Calculated properties

With r²SCAN+rVV10, we obtain for Si<sub>9</sub>C<sub>7</sub> (P3m1) a ΔE<sub>f</sub> of 0.51 eV per atom.